Compound & Method & Remark & E$_{segr}$ vs the solute in its ground-state site in bulk Ru (<0 = bound) [eV] \\
\hline
Co diffusion along the (10-13)[1-210] symmetric tilt grain boundary in hcp Ru & DFT-PBEsol & the same calculation in r2SCAN missed its lab check & -0.27 \\